DFT results

## rhombohedral elemental antimony, (11-20) face, 15.1 Å thick
PET-MAD-S 1.6 (machine-learned potential) results
surface energy γ: 0.60 J m-2

## KBiS2 (space group R-3m), neutral S vacancy, 28-atom cell
r²SCAN results
average nearest-neighbor outward relaxation at the defect site: -0.034 Å
maximum host-atom displacement Δr_max: 0.198 Å

## Li2NbO6Ta (space group R3), neutral V_O (site 2 of 2), 40-atom host supercell
HSE06@PBE results
theoretical widest DOS gap near the Fermi level EF: 4.088 eV
theoretical energy gap between occupied and unoccupied states: 1.155 eV

## HfS4Zr (space group C2/m)
HSE results
theoretical band gap: 1.50 eV

## CoCrSi2 (space group P21), (0 0 1) face, 9.0 Å thick
r²SCAN results
magnetization M: 0.49 Bohr magnetons per atom

## CeCu2Ge2 (space group I4/mmm), (100) surface, 6.2 Å film
GGA-PBEsol results
surface energy γ: 1.63 J m-2

## B2 TiRu (space group Pm-3m), (110) surface, 8.6 Å film
r²SCAN results
mean nearest-neighbor separation: 2.595 Å
film thickness measured between the outermost atomic centers: 6.503 Å
shortest interatomic contact: 2.532 Å

## GeSn (space group P63/mmc), (10-10) face, 17.8 Å thick
DFT-LDA results
remark: doubtful: it includes the strain energy of another functional's geometry
surface energy γ: 0.49 J m-2